Computed values

Calculations on TeSePtS6 (Cm) with HSE06+D3(BJ) (remark: doubtful: the cell and its end members may not have kept one structure) yield a Te2PtS6–Se2PtS6 mixing energy (C2/m endmembers as reference) of 13.60 meV atom⁻¹.